Computed values

compound & symmetry & method & formation energy [eV per atom] \\
\hline
Ca2YbNbO6 & Pc & r²SCAN & -3.26 \\
Pd2HfSi & Cmcm & r²SCAN & -0.83 \\
monoclinic PaCs$_2$Se$_3$ & C2/m & r2SCAN+rVV10 & -1.62 \\
monoclinic GaAgV & P2$_1$/m & r²SCAN & -0.13 \\